Simulation summary

Task: estimate the ωB97X-D3(BJ) result for the gas-phase reaction HfCp2Cl2 + cyclo[OSiH2OSiH2] → Hf(OSiH2OSiH2(cyclo[CHCHCHCHCH]))CpCl2 (second reactant: a molecular model of a siloxane ring of two Si; surface modeled: silica).
Answer: ΔSr(T = 298 K, P = 1 bar) -140.8 J/(mol K) and zero-point vibrational energy contribution to the heat of reaction -2.0 kJ mol⁻¹